{"compound": "Ir", "space_group": "Fm-3m", "system": "tin impurity atom on the (111) facet, substitutional Sn in the topmost Ir layer at the base of a close-packed step (type B, triangular microfacet), Sn–Sn spacing 8.1 Å along the step, unreconstructed vicinal (332) with 12.5 Å terraces", "method": "DFT-PBEsol", "height h above the ideal (unrelaxed) step edge [Å]": -1.81, "Δx from the unrelaxed step edge (+x towards the lower terrace) [Å]": 1.04, "closest Sn-Ir contact [Å]": 2.64}